Computed values

We ran DFT-r2SCAN on interstitial H in amorphous In-Hf oxide (In:Hf = 5:1) (155-atom sample no. 2) (remark: a learned potential made the glass; not checked against measurements) and found that its mean energy over all O sites, relative to the most stable form found (charge +1) is 0.70 eV and its standard deviation of the energy over all O sites (charge +1) is 0.36 eV.
We ran r²SCAN on r²SCAN+rVV10 geometries on a C atom (in C2H6NSi; bonded to 3 H and N; one of 2 alike) of reacted SiH3(NMe2) (split into C2H6NSi (on Mo) and 3 × H (on Mo)) on clean Mo(110) (coverage 0.89 per nm²) (remark: other products may be lower; the hole is probably overscreened in this small cell; a charge-transfer final state, so the main line may lie higher) and found that its Bader charge of C (with the core hole, counting its charge) is -0.73 e and its adsorbate's gain of Bader electrons with the core hole (which overstates the charge transfer) is 0.60.
When the reaction Ga(NMe3)2* + 3 F* → Ga vacancy + GaF3(NMe3)2(g) at a top Ga atom (originally bonded to 5 F) on GaF3(01-12) at its fivefold site (2.01 nm² cell) is calculated with r²SCAN+rVV10 (remark: not checked against measurements; a state may be metastable), the desorption energy of the etch product is 2.90 eV.
When the transition state for P penetration into the Pd(100) surface (1.6 P atoms/nm², between its most stable site on the surface and that up to 2.15 Å deep) is calculated with rev-vdW-DF2 (remark: the saddle leads to a state with a displaced host atom), the distance from P to the nearest Pd is 2.18 Å.
We ran harmonic transition-state theory on RPBE//rev-vdW-DF2 on the reaction SiICH3* → SiCH3* + I* on Si-terminated Mo5Si3(110) and found that its log10 of the forward rate constant in s⁻¹ (200 °C) is 9.3, its log10 of the forward rate constant in s⁻¹ (300 °C) is 9.8, its log10 of the forward rate constant in s⁻¹ (400 °C) is 10.2 and its log10 of the backward rate constant in s⁻¹ (300 °C, per site at unit coverages) is 4.5.
We ran ωB97X-D3(BJ) on the gas-phase protolysis HfH2F2 + H2 → HfH3F + HF and found that its Hf-F distance (reacting bond in the first reactant) is 1.89 Å, its Hf-F Mayer bond order (reacting bond in the first reactant) is 1.01, its Hirshfeld charge on the Hf in the first reactant is 0.87 e, its H-H distance (reacting bond in the second reactant) is 0.76 Å and its H-H Mayer bond order (reacting bond in the second reactant) is 1.00.
When a free-standing 3.95 nm thick (111) film of Rh (rhodium metal) (space group No. 225) (18 atomic layers, 300 K, current along [1-21]) is calculated with DFT-r2SCAN (remark: not checked against measurements; magnetic here, unlike the bulk, perhaps spuriously; functionals differ widely on its moments), the ballistic conductance per width (Fermi level shifted by -0.2 eV) is 94.6 G₀/nm, the ballistic conductance per width (Fermi level shifted by -0.1 eV) is 92.5 G₀/nm, the ballistic conductance per width (Fermi level shifted by +0.1 eV) is 92.0 G₀/nm and the ballistic conductance per width (Fermi level shifted by +0.2 eV) is 92.5 G₀/nm.
We ran HSE06 on r²SCAN geometries on an O atom (bonded to 2 In and 2 Ga at 1.93 to 2.46 Å) in amorphous In-Ga-Zn oxide (In:Ga:Zn = 3:2:1) (defect-free, quenched sample 8) (remark: such values missed their lab check; a learned potential made the glass) and found that its quadrupole coupling C_Q of ¹⁷O is 2.87 MHz.
We ran LC-ωPBE-D3(BJ)/SMD//B3LYP-D4 on NH₄⁺-assisted Zr–O cleavage by aqueous HF₂⁻ in the Zr(OH)₃-OZr(OH)₃ model of ZrO₂ (3 further explicit waters, etchant at 1 mol/L, its parts already together, an alternative to the lowest path found, a path on which the metal first binds the new group) (remark: this method missed its lab check; the metal has fewer neighbors than in many solids, so may react far more easily than its film; the metal may hold too few waters; ωB97M-V's barriers on metals are below measured ones; forms with a further bridge, which can be much lower, were left out) and found that its Gibbs energy barrier at 25 °C (largest rise from the reactants or any minimum reached first) is 47.5 kJ/mol.
When the gas-phase elimination of N,N'-dimethylacetamidine from Ir(Me-amd)(CO)₂ + HCl, forming IrCl(CO)₂ (HMe-amd: N,N'-dimethylacetamidine, Me-amd: N,N'-dimethylacetamidinate) is calculated with transition-state theory with Eckart tunneling on PBE0-D3(BJ)//ωB97X-D3(BJ) (remark: the same calculation in ωB97M-V missed its lab check on rates; overstated, as the saddle lies below the reactants; the pair may be trapped as a complex), the log10 of the rate constant in cm³ molecule⁻¹ s⁻¹ (100 °C, high-pressure limit) is -16.3, the log10 of the rate constant in cm³ molecule⁻¹ s⁻¹ (200 °C, high-pressure limit) is -14.4, the log10 of the rate constant in cm³ molecule⁻¹ s⁻¹ (300 °C, high-pressure limit) is -14.0 and the log10 of the rate constant in cm³ molecule⁻¹ s⁻¹ (400 °C, high-pressure limit) is -13.9.
We ran rev-vdW-DF2 with HSE06 band edges on Pb on Al's site in InAl7N8 (space group Cm) (an ordered alloy, on the 2a site with 4 N neighbours at a mean 1.91 Å, with the pure elements as reservoirs) (remark: not checked against measurements) and found that its formation energy with Fermi level in mid gap is 5.79 eV and its most stable charge with Fermi level in mid gap is 1 e.
When the aqueous cleavage of the Si-Ge bond of SiH2-Ge on an edge of a ten-atom cage cut from silicon and capped with H, as on a (100) face, with Si elsewhere (a cluster model of SiGe) by F⁻ (3 further explicit waters, etchant at 1 mol/L, associative path) is calculated with LC-ωPBE-D3(BJ)/SMD//B3LYP-D4 (remark: this method missed its lab check), the Gibbs energy of the reactant complex relative to the separated reactants (25 °C) is 30.7 kJ/mol, the Gibbs energy of the first transition state relative to the separated reactants (Si-F forms, 25 °C) is 62.1 kJ/mol, the Gibbs energy of the first intermediate relative to the separated reactants (adduct, 25 °C) is 54.6 kJ/mol, the Gibbs energy of the second intermediate relative to the separated reactants (with the bond broken and a new group on the center, 25 °C) is 73.9 kJ/mol, the Gibbs energy of the third transition state relative to the separated reactants (Si-O forms and H transfer, 25 °C) is 107.7 kJ/mol and the Gibbs energy of the product complex relative to the separated reactants (25 °C) is 16.0 kJ/mol.
We ran optB88-vdW on rev-vdW-DF2 geometries on an ordered monolayer of the phosphonic acid C8H19O3P (R-PO(OH)2 → RPO3H* + ½ H2, R = octyl) on clean Ru(101̄0) (3.49 molecules per nm², 2 per cell) (remark: this kind of calculation missed its lab check; such changes were mostly too negative; noisy by about 0.05 eV) and found that its change in work function on coating is -1.23 eV.
We ran CCSD(T) with measured sublimation enthalpies and rev-vdW-DF2's formation energy of the solid on the reaction Sc(N(CH3)2)3(g) + 1/2 Si2H6(g) → ScSi(s) + 3 CH3NCH2(g) + 3 H2(g) and found that its reaction enthalpy at 298 K is 2.11 eV.
We ran HSE06 on r²SCAN geometries on an O atom (bonded to 1 In and 2 Ga; 3.09 Å from the defect) at an O vacancy holding one H (charge +1; as H on metal; the missing O was bonded to 2 Ga and 1 Zn; nearest metals Ga at 1.7 Å, Zn at 2.1 Å, Ga at 2.8 Å, Zn at 2.9 Å and In at 3.4 Å) in amorphous In-Ga-Zn oxide (In:Ga:Zn = 2:1:2) (remark: such values missed their lab check; a learned potential made the glass; includes a lasting rearrangement of the glass) and found that its quadrupole coupling C_Q of ¹⁷O is 5.63 MHz.
We ran RPBE//rev-vdW-DF2 on the reaction Al(N(CH3)2)(EtCp)* → Al(N(CH3)2)* + (EtCp)* on Al-terminated NiAl(100) (remark: this method puts whole depositions too far uphill; an adsorbate's ring lies on the surface, and has nearly left its metal) and found that its reaction energy (each species adsorbed separately) is -0.75 eV.
We ran RPBE on lithium at the coincidence-lattice interface of copper (111) with the nitrogen-terminated (111) face of TiN (one solute atom per 0.66 nm², matched at 4:3 surface cells, rotated by 30°, TiN strained by -2.4% and -2.4%) (remark: the same calculation in r2SCAN missed its lab check; an idealized interface, with no sites tried inside the TiN) and found that its Rice-Wang change in the work of separation per solute atom (negative if embrittling) (solute on the TiN fracture surface) is -1.24 eV.
When RuO4 adsorbed on bare β-Ga2O3(010) (coverage 0.73 per nm², intact) is calculated with r²SCAN+rVV10 (remark: the gap nearly closes, so it's sensitive to the cell and method; the surface is metastable, as it has a lower form), the net Bader charge on the adsorbate is -0.55 e, the vacuum level shift on adsorption is 0.36 eV and the magnitude of the adsorbate's Hirshfeld spin moment is 0.67 μB.
We ran r²SCAN molecular dynamics on the recoil ejection of CuCl from the surface of surface obtained by adding 6.1 Cl atoms per nm² to bare Cu(111) (kick along the outward normal to the group CuCl as a whole with ligands that it shared with its neighbours, which has 9 Cu-Cu and 2 Cl-Cu bonds to the surface and whose Cu lies 1.86 Å below the highest atom, 0.66 nm² cell at 0 K, one trajectory after a recoil of 6.766 eV) and found that its rise of the CuCl (at 15.18 fs) is 0.54 Å, its rise of the CuCl (at 30.37 fs) is 1.05 Å, its rise of the CuCl (at 45.85 fs) is 1.53 Å, its rise of the CuCl (at 62.72 fs) is 2.01 Å, its rise of the CuCl (at 81.31 fs) is 2.50 Å and its rise of the CuCl (at 103.49 fs) is 3.05 Å.
When SiH₄ adsorbed on the mixed cobalt/silicon-terminated (100) face of CoSi already covered with 3.4 CO species per square nanometer (1.17 nm² cell) is calculated with optB88-vdW//rev-vdW-DF2 (remark: the same calculation in rev-vdW-DF2 missed its lab check on clean surfaces; it may split as it lands), the adsorption energy (negative if bound) is -1.14 eV.
We ran DFT-r2SCAN on cleavage on the (101) plane of ZrO₂ (zirconium dioxide) (space group No. 137) (tetragonal structure, cut between atomic planes 1.17 Å apart, with O outermost on both sides) (remark: on a k-mesh that may miss the band edges) and found that its computed band gap (at a rigid opening of 0.15 Å) is 4.54 eV, its computed band gap (at a rigid opening of 0.3 Å) is 4.44 eV, its computed band gap (at a rigid opening of 0.39 Å) is 4.37 eV, its computed band gap (at a rigid opening of 0.45 Å) is 4.33 eV, its computed band gap (at a rigid opening of 0.6 Å) is 4.26 eV and its computed band gap (at a rigid opening of 0.8 Å) is 4.16 eV.
We ran DFT-HSE06 on a complex of silicon on the germanium site and gallium on the germanium site in tetragonal germania (in its lowest form at each charge) (remark: the supercell may bias an open shell's anisotropy; not checked against measurements) and found that its change in formation energy at a hydrostatic volume change of -1.5% (charge 0) is -19 meV, its change in formation energy at a hydrostatic volume change of +1.5% (charge 0) is 14 meV, its change in formation energy at -2% biaxial strain in the (001) plane (charge 0) is -24 meV, its change in formation energy at +2% biaxial strain in the (001) plane (charge 0) is -8 meV, its change in formation energy at -1% strain under uniaxial stress along [100] (charge 0) is -2 meV and its change in formation energy at +1% strain under uniaxial stress along [100] (charge 0) is 1 meV.
We ran HSE06 on r²SCAN geometries on GaN (P63mc) at a doping level of 1.2×10²¹ cm⁻³ (2.78% substitution of Ga by B) (periodic array of neutral dopants, at the undoped r2SCAN lattice, no spin-orbit coupling) (remark: not checked against measurements) and found that its band velocity relative to the undoped band's (corrected for the array's band folding, conduction band, at the level that one electron per dopant would reach) is 0.97, its spectral weight kept by the unfolded band (conduction band, at the level that one electron per dopant would reach) is 94 %, its share of the band on B (conduction band, at the level that one electron per dopant would reach) is 1.0 % and its share of the band on the replaced atom before doping (conduction band, at the level that one electron per dopant would reach) is 1.0 %.
When Pd on Ti's site in rutile TiO2 (space group P42/mnm) (charge -2, spin 1, about D2h symmetry, nucleus: Ti with 6 O at 1.86 to 2.00 Å, 3.57 Å from the atom with the most spin, mean of 4 alike) is calculated with DD-PBE0 on HSE06 geometries, the net spin on the atom (in its Voronoi cell) is 0.031 electrons.